{"formula": "intermetallic BaMg2Au2", "sg": "I4/mmm, tetragonal", "xc": "PET-OMAD-S (machine-learned potential)", "remark": "without LO-TO splitting", "highest Γ-point phonon frequency [cm-1]": 253}
{"formula": "intermetallic Ta3Co4Al", "sg": "P4/mmm, tetragonal", "xc": "MACE-MPA-0 (machine-learned potential)", "remark": "without LO-TO splitting", "highest Γ-point phonon frequency [cm-1]": 352}
{"formula": "CeOI2", "sg": "R3m, rhombohedral", "xc": "SevenNet-l3i5+D3(BJ) (machine-learned potential)", "remark": "without LO-TO splitting", "highest Γ-point phonon frequency [cm-1]": 292}
{"formula": "SnS2", "case": "sheet", "xc": "DFT (LDA)", "remark": "without LO-TO splitting", "highest Γ-point phonon frequency [cm-1]": 367}
{"formula": "intermetallic Co3Pt2PdNi2", "sg": "Pmmm, orthorhombic", "xc": "EAM (force field)", "remark": "without LO-TO splitting", "highest Γ-point phonon frequency [cm-1]": 271}
{"formula": "Al3CdBi", "sg": "P21/m", "xc": "DFT (PBEsol)", "remark": "without LO-TO splitting", "highest Γ-point phonon frequency [cm-1]": 255}
{"formula": "ordered Ge0.875Si0.125", "sg": "P-4m2, tetragonal", "case": "+2% uniaxial strain along [100], other dimensions held", "xc": "GFN1-xTB (tight binding)", "remark": "without LO-TO splitting", "highest Γ-point phonon frequency [cm-1]": 300}
{"formula": "Ti6PtIn", "sg": "Pm-3", "xc": "hybrid DFT (HSE06)", "remark": "without LO-TO splitting", "highest Γ-point phonon frequency [cm-1]": 336}
{"formula": "intermetallic Ir7Ag", "sg": "Fmm2, orthorhombic", "xc": "PET-OMat-S (machine-learned potential)", "remark": "without LO-TO splitting", "highest Γ-point phonon frequency [cm-1]": 222}
{"formula": "C6H14O5", "sg": "C2, monoclinic", "case": "at 4.5 GPa", "xc": "r²SCAN+D3(BJ)", "remark": "without LO-TO splitting", "highest Γ-point phonon frequency [cm-1]": 3307}
{"formula": "intermetallic MnFe2Cd", "sg": "P4/mmm, tetragonal", "xc": "PET-OMat-S (machine-learned potential)", "remark": "without LO-TO splitting", "highest Γ-point phonon frequency [cm-1]": 253}
{"formula": "Ba2BiCl", "sg": "R-3m", "xc": "PET-OMAD-S (machine-learned potential)", "remark": "without LO-TO splitting", "highest Γ-point phonon frequency [cm-1]": 102}
{"formula": "intermetallic RuRhNiCu", "sg": "Cmm2, orthorhombic", "xc": "PET-OMat-S (machine-learned potential)", "remark": "without LO-TO splitting", "highest Γ-point phonon frequency [cm-1]": 255}
{"formula": "intermetallic Pd5Hg", "sg": "P4/mmm, tetragonal", "xc": "PET-OMAD-S (machine-learned potential)", "remark": "without LO-TO splitting", "highest Γ-point phonon frequency [cm-1]": 218}
{"formula": "intermetallic LaAuGa2Al4", "sg": "P4/mmm, tetragonal", "xc": "DFT (PBEsol)", "remark": "without LO-TO splitting", "highest Γ-point phonon frequency [cm-1]": 342}
{"formula": "C38H22", "sg": "P2_1/c, monoclinic", "case": "at 2 GPa", "xc": "r²SCAN+D3(BJ)", "remark": "without LO-TO splitting", "highest Γ-point phonon frequency [cm-1]": 3245}
{"formula": "BaAg2Ge3 (barium silver germanide)", "sg": "P6/mmm, hexagonal", "xc": "hybrid DFT (HSE06)", "remark": "without LO-TO splitting", "highest Γ-point phonon frequency [cm-1]": 180}
{"formula": "intermetallic Co2PtNi", "sg": "P4/mmm, tetragonal", "xc": "PET-OMat-S (machine-learned potential)", "remark": "without LO-TO splitting", "highest Γ-point phonon frequency [cm-1]": 235}
{"formula": "Co2CuIO6", "sg": "R3, rhombohedral", "xc": "CHGNet 0.3.0 (machine-learned potential)", "remark": "without LO-TO splitting", "highest Γ-point phonon frequency [cm-1]": 694}
{"formula": "C20H14F4O4", "sg": "P-1, triclinic", "case": "at 2 GPa", "xc": "rVV10", "remark": "without LO-TO splitting", "highest Γ-point phonon frequency [cm-1]": 3194}
{"formula": "In2Ge2S7", "sg": "Fd-3m, cubic", "xc": "SevenNet-0 (machine-learned potential)", "remark": "without LO-TO splitting", "highest Γ-point phonon frequency [cm-1]": 400}
{"formula": "C4H5BrClN3", "sg": "P-1", "case": "at 1.5 GPa", "xc": "r²SCAN+D3(BJ)", "remark": "without LO-TO splitting", "highest Γ-point phonon frequency [cm-1]": 3522}
{"formula": "CoAg2Sr2O2Se2", "sg": "I4/mmm, tetragonal", "xc": "SevenNet-l3i5 (machine-learned potential)", "remark": "without LO-TO splitting", "highest Γ-point phonon frequency [cm-1]": 311}
{"formula": "AlGa3NSb3", "sg": "R3m, rhombohedral", "xc": "PET-MAD-S 1.6 (machine-learned potential)", "remark": "without LO-TO splitting", "highest Γ-point phonon frequency [cm-1]": 611}